DFT-r2SCAN predicts that CaMnRhSi$_{2}$ in I$\bar{4}$m2 has a V$_{zz}$ at the Ca nucleus of -1.30 ×10²¹ V/m², an EFG asymmetry parameter η at the Ca site of 0.00, a size of the Ca NMR quadrupolar coupling C$_{Q}$ of 1.28 MHz, a frequency of the uppermost Ca NQR line of 0.275 MHz, a V$_{zz}$ at the Mn nucleus of 1.18 ×10²¹ V/m² and an EFG asymmetry parameter η at the Mn site of 0.00.

r2SCAN+U predicts that Sr$_{2}$Co$_{2}$O$_{5}$ in P4/mmm has a V$_{zz}$ at the Sr nucleus of -4.52 ×10²¹ V/m², an EFG asymmetry parameter η at the Sr site of 0.82, a size of the Sr NMR quadrupolar coupling C$_{Q}$ of 33.3 MHz and a frequency of the uppermost Sr NQR line of 5.24 MHz.